Calculated properties

Calculations on glassy Al0.54Hf0.37La0.09O1.33N0.24 with r2SCAN+rVV10 (remark: a learned potential made the glass) yield a density of 6.302 g/cm³, a Young's modulus of 147 GPa, a mean coordination of the cations of 5.30, a mean bond length of 2.038 Å and a formation energy of -3.14 eV/atom. With r2SCAN, we obtain for glassy S85Se10As5 (remark: a learned potential made the glass) a static dielectric constant of 5.01.